Calculated properties

Crystal, Symmetry, System, Functional, Remark, Result
α-quartz silicon(IV) oxide, #154, "pair made of Ga replacing Si and interstitial H, charge -1, spin 1/2, about C1 symmetry, nucleus: O with 2 Si at 1.61 to 1.62 Å, 3.27 Å from the atom with the most spin", HSE, this charge is never the stable one, isotropic ¹⁷O hyperfine coupling a -15.0 MHz; axial ¹⁷O hyperfine coupling b (A∥ = a + 2b) -1.58 MHz; quadrupole coupling eQVzz/h of ¹⁷O -5.37 MHz; field-gradient asymmetry η 0.20; net spin on the atom (in its Voronoi cell) 0.024 electrons; net s spin on the atom (in its PAW sphere) 0.002 electrons
sapphire (aluminium oxide), -, "pair made of C replacing Al and an Al vacancy, charge 0, spin 1, about C1 symmetry, nucleus: O with 3 Al at 1.87 to 1.99 Å, with the most spin", PBEsol on HSE06 geometries, the ground state is unsure, isotropic ¹⁷O hyperfine coupling a -12.1 MHz; axial ¹⁷O hyperfine coupling b (A∥ = a + 2b) -41.7 MHz; quadrupole coupling eQVzz/h of ¹⁷O -7.38 MHz; net spin on the atom (in its Voronoi cell) 0.545 electrons
monoclinic HfO2, P21/c, "interstitial H next to interstitial O, charge 0, spin 1/2, about C1 symmetry, nucleus: O with 1 O at 2.02 Å, 3 Hf at 2.18 to 2.19 Å and 1 H at 2.28 Å, with the most spin", r2SCAN on HSE06 geometries, this charge is never the stable one; in a test radical the isotropic part was over 25% off the all-electron value, isotropic ¹⁷O hyperfine coupling a -86.8 MHz; axial ¹⁷O hyperfine coupling b (A∥ = a + 2b) -107 MHz